DFT results

## pair of bare W(110) and, as its reference, amorphous SiO2 with 4.1 OH/nm², initial uptake of HfCl4 after the inhibitor benzotriazole (100 Pa; a full layer wherever it stays), precursor at 10 Pa
transition-state theory on rev-vdW-DF2//r2SCAN+rVV10 (no better than guessing on published processes) results
remark: this method missed its lab check on sticking probabilities; first steps on ideal surfaces, not a film's selectivity; one patch of a glass that a learned potential made; the slab has a lower form; this approach missed its lab check on selectivity; uptake on SiO2 may be too low; uptake on W(110) may be too high
log10 of the uptake rate on W(110) over that on SiO2 (150 °C): 3.1